Computed values

ωB97X-D3(BJ) run on gas-phase silylation Sc(Me-amd)Cp2 + SiH4 → Sc(Me-amd)(SiH3)Cp + CpH, Me-amd: N,N'-dimethylacetamidinate finished: Sc–C interatomic distance for the bond that reacts in the first reactant = 2.47 Å, Mayer bond order of the reacting Sc-C bond in the first reactant = 1.74, Hirshfeld stockholder charge of the first reactant's scandium atom = 0.42 e, H–Si bond length (reacting bond, second reactant) = 1.48 Å, second-reactant Mayer bond order for the H–Si bond that undergoes reaction = 0.96